{"formula": "wurtzite AlN with In on 16.7% of the cation sites", "case": "(0001) film at -1% biaxial strain, one quasi-random Al40In8N48 cell, lowest unconstrained path found for polarization reversal in 48 formula units", "xc": "r2SCAN+rVV10", "remark": "not checked against measurements", "activation barrier for ferroelectric switching [meV per formula unit]": 101.7}
{"formula": "one Ag atom on a perfect, vacancy-free 1T-HfS₂ ML sheet (freestanding)", "xc": "rev-vdW-DF2 on r2SCAN+rVV10 geometries", "remark": "not checked against measurements; may not be converged", "ΔE‡ for passage through the sheet, relative to the landing site [eV]": 3.07}
{"formula": "amorphous In-Ga-Zn oxide (In:Ga:Zn = 5:1:3)", "case": "8 Ga atoms, defect-free, quenched sample 4", "xc": "r²SCAN", "remark": "not checked against measurements; a learned potential made the glass", "initial-state Ga 1s core-level shift (CLS) from the mean binding energy of all Ga sites, averaged over the 6 with 4 O nearest neighbours [eV]": 0.02}
{"formula": "an adlayer of atomic Si on Co/Si-terminated CoSi(100)", "case": "1.17 nm² cell", "xc": "RPBE//rev-vdW-DF2", "remark": "not checked against measurements; lies above a mixture of thinner and denser layers in rev-vdW-DF2", "mean formation energy per adsorbate at 5.1 per nm², against SiH₄(g) and H₂(g) [eV]": -0.14, "mean formation energy per adsorbate at 7.7 per nm², against SiH₄(g) and H₂(g) [eV]": -0.13, "mean formation energy per adsorbate at 10.2 per nm², against SiH₄(g) and H₂(g) [eV]": -0.13}
{"formula": "amorphous SiO2 with 4.1 OH per nm²", "case": "reaction O-H* + GeH4 → O-GeH3* + H2, 1.45 nm² cell, gas at 10 Pa", "xc": "transition-state theory on rev-vdW-DF2//r2SCAN+rVV10", "remark": "this method missed its lab check on sticking probabilities; one patch of a glass that a learned potential made; the adsorbed and transition states count from slightly different forms of the surface; the slab has a lower form", "log10 of the net rate per site in s⁻¹ at 150 °C, ignoring competing reactions": -14.6, "log10 of the net rate per site in s⁻¹ at 250 °C, ignoring competing reactions": -11.6, "log10 of the net rate per site in s⁻¹ at 350 °C, ignoring competing reactions": -9.5, "log10 of the net rate per site in s⁻¹ at 450 °C, ignoring competing reactions": -8.0}
{"formula": "monoclinic hafnium oxide", "case": "Moᵢ defect, net spin 1 μB at charge +3 and 2 μB at charge +2, in a metastable form at charge +3", "xc": "HSE06", "remark": "such barriers missed their lab check, and real ones can be far lower", "ΔEb for electron capture, q = +3 (classical, from potential energy curves along the configuration coordinate) [eV]": 1.33, "Marcus electron-capture barrier, q = +3 [eV]": 1.22}
{"formula": "amorphous In-Zn mixed oxide with a molar In-to-Zn ratio of 1:5", "case": "O atom (bonded to 4 Zn at 1.91 to 2.17 Å), defect-free, quenched sample 2", "xc": "r2SCAN with semicore states", "remark": "such values missed their lab check; a learned potential made the glass", "¹⁷O C_Q [MHz]": 2.39}
{"formula": "aqueous hydrolysis of the Si-N bond of Si(NHSiH₃)₂F-NHSiH₃ (Si3N4 cluster model) assisted by ethylenediamine (EDA)", "case": "3 further explicit waters, etchant at 1 mol/L, associative path", "xc": "PBE0-D3(BJ)/SMD//B3LYP-D4", "remark": "this method missed its lab check", "Gibbs energy ΔG of the fourth TS (silicon–nitrogen bond cleavage and hydrogen transfer) relative to the separate reactants at 25 °C [kJ/mol]": 16.4, "relative Gibbs energy of the post-reaction complex (25 °C, separated reactants as zero) [kJ/mol]": -19.9}
{"formula": "the aqueous cleavage of the Si-O bond of Si(OH)2F-OH by HF", "case": "3 further explicit waters, etchant at 1 mol/L, associative path", "xc": "ωB97M-V/SMD//B3LYP-D4", "remark": "this method missed its lab check; the change with temperature is unreliable", "Gibbs free energy barrier at 80 °C (largest rise from the reactants or any preceding minimum) [kJ/mol]": 50.0, "lg(k/s⁻¹) per bond from Eyring theory at 80 °C and c(etchant) = 1 mol/L": 5.5}
{"formula": "OsSi", "sg": "Pm-3m", "case": "0.2 at.% excess Si", "xc": "RPBE + transition-state theory with r2SCAN vibrations", "remark": "the same calculation in r2SCAN missed its lab check on diffusion in compounds; a lower path may exist", "activation energy for net-transport (not tracer) diffusion of Si at 300 °C [eV]": 3.81, "log10 D_Si (cm²/s) at 100 °C, net transport, not tracer": -49.9, "log10 D_Si (cm²/s) at 300 °C, net transport, not tracer": -31.9, "log10 D_Si (cm²/s) at 400 °C, net transport, not tracer": -27.0}
{"formula": "gas-phase protolysis CoCp(CO)2 + HCl → CoCl(CO)2 + CpH", "xc": "transition-state theory with Eckart tunneling on PBE0-D3(BJ)//ωB97X-D3(BJ)", "remark": "the same calculation in ωB97M-V missed its lab check on rates; needs a change of spin, so may be far slower", "log10 of the HPL rate coefficient (cm³ molecule⁻¹ s⁻¹) on the triplet PES at 100 °C": -19.5, "log10 of the HPL rate coefficient (cm³ molecule⁻¹ s⁻¹) on the triplet PES at 200 °C": -18.0, "log10 of the HPL rate coefficient (cm³ molecule⁻¹ s⁻¹) on the triplet PES at 300 °C": -17.0, "log10 of the HPL rate coefficient (cm³ molecule⁻¹ s⁻¹) on the triplet PES at 400 °C": -16.2}
{"formula": "the gas-phase reaction IrCl(cod) + SiH4 → IrH(cod) + SiH3Cl", "case": "cod: 1,5-cyclooctadiene", "xc": "r2SCAN-D4//PBE0-D3(BJ)", "remark": "not checked against measurements", "reaction enthalpy ΔHr at T = 298 K [kJ/mol]": 51.5}
{"formula": "bond cleavage in isolated CH₂(SiCl₃)₂⁻ giving SiCl₃CH₂⁻ + SiCl₃", "case": "parent molecule: bis(trichlorosilyl)methane", "xc": "ωB97M-V//ωB97X-D3(BJ)", "remark": "not checked against measurements", "fragmentation energy at 0 K [eV]": 2.48}
{"formula": "amorphous In-Ga-Zn oxide (In:Ga:Zn = 1:2:1)", "case": "O atom (bonded to 1 In and 2 Ga at 1.85 to 2.23 Å) (the lower in coupling of 2 such), defect-free, quenched sample 1", "xc": "HSE06 on r2SCAN geometries", "remark": "such values missed their lab check; a learned potential made the glass", "¹⁷O C_Q [MHz]": 4.67}
{"formula": "YCl₂(PH₃)⁺ formation from gas-phase YCl₃(PH₃) (e⁻ + YCl₃(PH₃) → YCl₂(PH₃)⁺ + Cl + 2e⁻)", "xc": "ωB97M-V//ωB97X-D3(BJ)", "remark": "not checked against measurements", "thermochemical threshold at 0 K [eV]": 11.31}
{"formula": "Mg-doped Σ5 (001) twist grain boundary of bcc Mo", "case": "1.01 solute atoms per nm²", "xc": "PBEsol", "remark": "the same calculation in r2SCAN missed its lab check", "min. E_seg, E(most stable segregation site) − E(most stable site in bulk Mo) [eV]": -0.26}